First-principles data

At the PET-OMat-S (machine-learned potential) level, the (11-20) hexagonal AlSc2 surface in P63/mmc, hexagonal (film thickness 9.8 Å) shows a γ_surf of 1.20 J/m². According to r2SCAN, a nickel-for-platinum substitution in tetragonal Al2CuPt in P4mm, tetragonal (substitution level 1/8) has a ΔE_sub of 0.68 eV. According to PBEsol, the (1 0 0) tetragonal GaIn3Te4 surface in I-42m, tetragonal (film thickness 4.1 Å) has an ionization potential (IP) of 4.89 eV. According to PBE, the (0 0 1) C54 titanium disilicide surface (film thickness 6.3 Å) has a density of states within about 0.2 eV of the Fermi energy of 0.855 states/eV per atom. According to PBE+D3(BJ), orthorhombic MoSe3TeW in Pmc21, orthorhombic has a calculated band gap of 0.74 eV. According to MS2, a (11-20) slab of hexagonal manganese bismuth (MnBi) in P63/mmc, hexagonal (film thickness 8.4 Å) has a vacuum work function of 4.20 eV. At the PBE level, the (11-20) trigonal CoCuNi surface in P3m1, trigonal (film thickness 6.2 Å) shows a vacuum work function of 4.47 eV. According to LDA, monoclinic Al3As4Ga in Cm, monoclinic has a mean atomic volume of 22.4 Å³/atom. According to PET-MAD-S 1.6 (machine-learned potential), a neutral fluorine interstitial defect in rhombohedral CGeSi2 in R3m, rhombohedral (28-atom simulation cell, with respect to the elemental phases) has a formation energy E_f of -3.60 eV. According to PBE, the (0 0 1) monoclinic NaNiSe2 surface in C2/c, monoclinic (film thickness 4.9 Å) (remark: doubtful: it includes the strain energy of another functional's geometry) has a γ_surf of 0.33 J/m². At the HSE06@PBE level, the (0 1 0) monoclinic Cd2HgMgSe4 surface in Cm, monoclinic (film thickness 4.3 Å) shows an ionization potential (IP) of 6.33 eV. According to MACE-MPA-0 (machine-learned potential), the (001) surface of tetragonal CsO2 in I4/mmm (17.9 Å film) has a γ_surf of 0.16 J/m². At the PBEsol+D3 level, a freestanding sheet of trigonal thallium gallium disulfide (TlGaS2) in P3m1, trigonal (1L nanosheet) (remark: doubtful) shows an ionization potential (IP) of 6.44 eV. At the PET-OMAD-S (machine-learned potential) level, Ag3AuHg4Te4I4 in Pm shows a formation energy from the elements of -0.19 eV per atom. According to PBE, hexagonal Al3B8Mg in P6/mmm, hexagonal (remark: doubtful: the k-mesh, or the interpolation on it, may be too coarse) has a density of states within about 0.4 eV of the Fermi energy of 0.115 states/eV per atom. According to PBE+D3(BJ), Bi2BrI5 in Cm has a formation energy from the elements of -0.83 eV per atom.